{"formula": "K2PbGeBr6", "sg": "R3, no. 146", "xc": "DFT-LDA", "remark": "doubtful: it relaxed to a cell whose proportions differ from the given one's by over 8%", "ΔE_f [eV/atom]": -1.44}
{"formula": "Pt2CdCu", "sg": "P4/mmm", "xc": "r2SCAN+D3(BJ)-ATM+SOC", "average volume per atom [Å³/atom]": 15.0}